DFT results

[HSE] ScAlTa2O8 (Imm2, orthorhombic): theoretical smallest valence-to-conduction band gap at the same k-point = 4.400 eV